First-principles data

Formula & Space group & System & Method & Result \\
\hline
W3Ag & P2/m & - & PBE & lattice constant a 2.701 Å; lattice constant b 4.551 Å; lattice constant c 5.449 Å; density 16.64 g/cm³; mean distance to the nearest neighbour 2.701 Å; β of the conventional cell 100.7 ° \\
Sr$_2$TiNbO$_6$ & #123 & -3% biaxial strain in the (001) plane & PBE & lattice constant a 3.887 Å; lattice constant c 8.157 Å; density 5.551 g/cm³; mean distance to the nearest neighbour 2.117 Å; shortest distance from Sr to its first shell of neighbours 2.723 Å; longest distance from Sr to its first shell of neighbours 2.914 Å \\